Ce1 In1 Pt4 (F-43m), +1% (001) biaxial strain; PET-OMat-S (machine-learned potential); energy relative to the unstrained cell 2.225 meV/atom; mean in-plane stress, positive in tension 1.854 GPa
Ir1 Ni3 Si5 Ti3 (R3m), -1% (0001) biaxial strain; PET-OMat-S (machine-learned potential); energy relative to the unstrained cell 1.800 meV/atom; mean in-plane stress, positive in tension -2.003 GPa
ordered Ba0.5Sr0.5Cl2 (P4/mmm), +1.6% (110) biaxial strain; PET-OMat-S (machine-learned potential); energy relative to the unstrained cell 3.174 meV/atom; mean in-plane stress, positive in tension 0.987 GPa
Mg5 Zr3 (I4/mmm), -4.5% (001) biaxial strain; EAM (force field); energy relative to the unstrained cell 42.56 meV/atom; mean in-plane stress, positive in tension -7.855 GPa
Mg2 O6 Ti1 Zr1 (R3), +2.4% (11-20) biaxial strain; rigid-ion Morse (force field); energy relative to the unstrained cell 12.91 meV/atom; mean in-plane stress, positive in tension 7.541 GPa
ordered LaP0.8Sb0.2 (C2/m), -0.5% (001) biaxial strain; PET-OMat-S (machine-learned potential); energy relative to the unstrained cell 0.591 meV/atom; mean in-plane stress, positive in tension -0.648 GPa
Ba3 Ga2 Ge2 (Immm), -2.4% (001) biaxial strain; MACE-MPA-0 (machine-learned potential); energy relative to the unstrained cell 7.780 meV/atom; mean in-plane stress, positive in tension -1.691 GPa
Al4 In1 N2 P3 (R3m), +2% (0001) biaxial strain; SevenNet-0+D3(BJ) (machine-learned potential); energy relative to the unstrained cell 7.003 meV/atom; mean in-plane stress, positive in tension 3.258 GPa
Al3 Ru2 (I4/mmm), -1.5% (001) biaxial strain; PET-OMAD-S (machine-learned potential); energy relative to the unstrained cell 5.969 meV/atom; mean in-plane stress, positive in tension -4.795 GPa
hexagonal iron germanide (P6/mmm), under uniaxial strain of +2.4% in the [11-20] direction; MACE-MPA-0 (machine-learned potential); energy relative to the unstrained cell 5.164 meV/atom; uniaxial stress, positive in tension 4.736 GPa
Cs2Rh2NiS4 (Cmme), -0.8% biaxial strain in the (001) plane; r2SCAN; energy relative to the unstrained cell 0.786 meV/atom; mean in-plane stress, positive in tension -0.492 GPa
4H-silver (P63/mmc), under uniaxial strain of -2% in the [11-20] direction; MACE-MPA-0 (machine-learned potential); energy relative to the unstrained cell 1.945 meV/atom; uniaxial stress, positive in tension -1.822 GPa
CeZnIn (P63/mmc), +1.5% biaxial strain in the (11-20) plane; SevenNet-0 (machine-learned potential); energy relative to the unstrained cell 1.486 meV/atom; mean in-plane stress, positive in tension 0.658 GPa
S1 Te2 Zn3 (C222), (001) in-plane biaxial strain of -2.25%, no out-of-plane cell relaxation; r2SCAN; energy relative to the unstrained cell 11.40 meV/atom; mean in-plane stress, positive in tension -3.550 GPa
As1 Ba2 Ge2 P3 (C2), under uniaxial strain of +0.8% in the [001] direction; r2SCAN; energy relative to the unstrained cell 0.390 meV/atom; uniaxial stress, positive in tension 0.613 GPa
C1 Hf6 N5 (C2/m), ε = -2.4% along [010], all other strain components zero; PBEsol (remark: doubtful); energy relative to the unstrained cell 11.30 meV/atom
Ba3Sr5Ti8O24 (P4/mmm), +3% biaxial strain in the (110) plane; rigid-ion Morse (force field); energy relative to the unstrained cell 22.67 meV/atom; mean in-plane stress, positive in tension 9.332 GPa
Ga2S3 (I41md), -2% uniaxial strain along [001]; PET-OMat-S+D3(BJ) (machine-learned potential); energy relative to the unstrained cell 1.407 meV/atom; uniaxial stress, positive in tension -0.938 GPa
Al3 Pd7 (C2/m), (010) in-plane biaxial strain of -2.4%, no out-of-plane cell relaxation; SevenNet-l3i5 (machine-learned potential); energy relative to the unstrained cell 18.63 meV/atom; mean in-plane stress, positive in tension -8.953 GPa
ordered Zr0.5Ti0.5S2 (P2/m), +3% (100) biaxial strain; MACE-MPA-0+D3(BJ) (machine-learned potential); energy relative to the unstrained cell 18.77 meV/atom; mean in-plane stress, positive in tension 4.660 GPa
Al3 Cu1 Ru1 (I4mm), +4.5% shear deformation between [110] and [001]; SevenNet-0 (machine-learned potential); energy relative to the unstrained cell 3.342 meV/atom; shear stress 1.745 GPa
ordered In0.8Al0.2N (Cm), -0.5% (001) biaxial strain; PBEsol; energy relative to the unstrained cell 0.505 meV/atom; mean in-plane stress, positive in tension -1.026 GPa
WTiSi2 (Pmn21), -2.4% biaxial strain in the (010) plane; PET-MAD-S 1.6 (machine-learned potential) (remark: doubtful: it relaxed to a cell whose proportions differ from the given one's by over 8%); energy relative to the unstrained cell 17.25 meV/atom; mean in-plane stress, positive in tension -8.121 GPa
Co1 Mn4 Ni4 Pt1 (P4/m), +1% (001) biaxial strain; CHGNet 0.3.0 (machine-learned potential) (remark: not the ground state); energy relative to the unstrained cell 0.253 meV/atom; mean in-plane stress, positive in tension 0.272 GPa
Cu2 Ge1 Hg1 Se2 Te2 (Amm2), ε = +3.6% along [100], all other strain components zero; PBEsol; energy relative to the unstrained cell 8.577 meV/atom; uniaxial stress, positive in tension 3.037 GPa
hexagonal WO3 (P6/mmm), +1.12% shear strain between [1-100] and [0001]; r2SCAN; energy relative to the unstrained cell 0.366 meV/atom; shear stress 0.712 GPa
Au1 Pd2 Te6 (P-31m), -2.4% (0001) biaxial strain; PBEsol; energy relative to the unstrained cell 10.56 meV/atom; mean in-plane stress, positive in tension -2.897 GPa
As3 Ga1 In3 P1 (P3m1), +1.5% (0001) biaxial strain; MACE-MPA-0+D3(BJ) (machine-learned potential); energy relative to the unstrained cell 4.561 meV/atom; mean in-plane stress, positive in tension 1.789 GPa
Mg3 Pb2 S4 Se2 Zn1 (P1), (001) in-plane biaxial strain of +1.5%, no out-of-plane cell relaxation; PET-OMat-S (machine-learned potential); energy relative to the unstrained cell 3.511 meV/atom; mean in-plane stress, positive in tension 1.350 GPa
Hf3 Se7 Sn1 Te1 (P3m1), +1.6% (0001) biaxial strain; rev-vdW-DF2; energy relative to the unstrained cell 4.620 meV/atom; mean in-plane stress, positive in tension 1.857 GPa
tellurantimony (antimony telluride), +2.25% shear deformation between [1-100] and [0001]; SCAN+rVV10; energy relative to the unstrained cell 1.183 meV/atom; shear stress 0.480 GPa
N2 O5 Zr4 (I4cm), (110) in-plane biaxial strain of +2%, no out-of-plane cell relaxation; PBEsol; energy relative to the unstrained cell 14.48 meV/atom; mean in-plane stress, positive in tension 9.390 GPa